Simulation summary

the reaction Mo(EtCp)2* + H* → Mo(EtCp)* + EtCpH* on Mo(110), EtCpH: 1-ethylcyclopentadiene; harmonic transition-state theory on optB88-vdW//rev-vdW-DF2 (remark: the same calculation in rev-vdW-DF2 missed its lab check on barriers; the saddle is only one stage's, and another may be higher; DFT didn't follow the whole path); 200 °C forward rate constant per site at unit coverages, log10(k/s⁻¹) -5.9; 300 °C forward rate constant per site at unit coverages, log10(k/s⁻¹) -2.6; 400 °C forward rate constant per site at unit coverages, log10(k/s⁻¹) -0.2; log10 of the reverse rate constant in s⁻¹ at 300 °C, per site at unit coverages 5.2
transfer of the cyclo[C(CHCH₃)CHCHCHCH] ligand from Rh(cyclo[C(CHCH₃)CHCHCHCH])(chd)* to the Rh(111) surface, leaving Rh(chd)*, chd: 1,3-cyclohexadiene; harmonic transition-state theory on rev-vdW-DF2 (remark: this method missed its lab check on barriers; the barrier may be far too high, as the path may not begin at the reactant's lowest pose; the saddle is mainly another motion than the bond's breaking); log₁₀ of the forward rate constant k_f (s⁻¹) at 200 °C 6.5; log₁₀ of the forward rate constant k_f (s⁻¹) at 300 °C 7.6; log₁₀ of the forward rate constant k_f (s⁻¹) at 400 °C 8.4; log10 of the reverse rate constant in s⁻¹ at 300 °C, per site at unit coverages 3.2
reaction Ru(C2H5)Cp(CO)2* + O* → Ru(C2H5)Cp(CO)* + CO2* on Ru(0001) precovered with 5.0 O per nm², in-plane cell area 1.59 nm²; harmonic transition-state theory on r2SCAN+rVV10//rev-vdW-DF2 (remark: the same calculation in rev-vdW-DF2 missed its lab check on clean surfaces' barriers; the barrier may be too low, as DFT didn't follow the whole path; DFT didn't follow the whole path; may be too fast, as any rise to the separated fragments isn't counted); 200 °C forward rate constant per site at unit coverages, log10(k/s⁻¹) -3.3; 300 °C forward rate constant per site at unit coverages, log10(k/s⁻¹) -0.6; 400 °C forward rate constant per site at unit coverages, log10(k/s⁻¹) 1.3
reaction Ir(MeCp)(chd)* → Ir(MeCp)* + chd* on Ir(211), chd: 1,3-cyclohexadiene; harmonic transition-state theory on r2SCAN+rVV10//rev-vdW-DF2 (remark: the same calculation in rev-vdW-DF2 missed its lab check on barriers; DFT didn't follow the whole path; an earlier saddle may be higher); log₁₀ of the forward rate constant k_f (s⁻¹) at 200 °C 7.6; log₁₀ of the forward rate constant k_f (s⁻¹) at 300 °C 8.6; log₁₀ of the forward rate constant k_f (s⁻¹) at 400 °C 9.2; log10 of the reverse rate constant in s⁻¹ at 300 °C, per site at unit coverages -6.1; log10 γ at 300 °C, γ = reaction probability per gas-surface collision 0.0
*CO₂ → *CO + *O on the N/Ti-terminated TiN(100) facet; harmonic transition-state theory on RPBE//rev-vdW-DF2; log₁₀ of the forward rate constant k_f (s⁻¹) at 200 °C 11.5; log₁₀ of the forward rate constant k_f (s⁻¹) at 300 °C 12.0; log₁₀ of the forward rate constant k_f (s⁻¹) at 400 °C 12.3; log10 of the reverse rate constant in s⁻¹ at 300 °C, per site at unit coverages 6.8; log10 γ at 300 °C, γ = reaction probability per gas-surface collision -4.8
the reaction Ru(PF3)4* → Ru(PF3)3* + PF3* on Al-terminated RuAl(100); harmonic transition-state theory on rev-vdW-DF2 (remark: this method missed its lab check on barriers); log₁₀ of the forward rate constant k_f (s⁻¹) at 200 °C 2.3; log₁₀ of the forward rate constant k_f (s⁻¹) at 300 °C 4.3; log₁₀ of the forward rate constant k_f (s⁻¹) at 400 °C 5.6
*Sc(C₂H₅)Br₂ → *Sc(C₂H₄)Br₂ + *H on the Al/Sc-terminated Al₃Sc(111) facet; harmonic transition-state theory on rev-vdW-DF2 (remark: this method missed its lab check on barriers; the barrier may be too low, as DFT didn't follow the whole path); log₁₀ of the forward rate constant k_f (s⁻¹) at 200 °C 6.0; log₁₀ of the forward rate constant k_f (s⁻¹) at 300 °C 7.2; log₁₀ of the forward rate constant k_f (s⁻¹) at 400 °C 8.1; log10 of the reverse rate constant in s⁻¹ at 300 °C, per site at unit coverages 7.7
the reaction CH3NHCH* → CH3NHC* + H* on Cu(111); harmonic transition-state theory on r2SCAN+rVV10//rev-vdW-DF2 (remark: the same calculation in rev-vdW-DF2 missed its lab check on barriers); log₁₀ of the forward rate constant k_f (s⁻¹) at 200 °C 7.3; log₁₀ of the forward rate constant k_f (s⁻¹) at 300 °C 8.2; log₁₀ of the forward rate constant k_f (s⁻¹) at 400 °C 8.9; log10 of the reverse rate constant in s⁻¹ at 300 °C, per site at unit coverages 7.0
dissociation of Mo(H₂O)N* into MoN* and H₂O* on Mo/N-terminated β-Mo₂N(001); harmonic transition-state theory on optB88-vdW//rev-vdW-DF2 (remark: the same calculation in rev-vdW-DF2 missed its lab check on barriers); log₁₀ of the forward rate constant k_f (s⁻¹) at 200 °C 7.0; log₁₀ of the forward rate constant k_f (s⁻¹) at 300 °C 8.0; log₁₀ of the forward rate constant k_f (s⁻¹) at 400 °C 8.7; log10 of the reverse rate constant in s⁻¹ at 300 °C, per site at unit coverages 10.5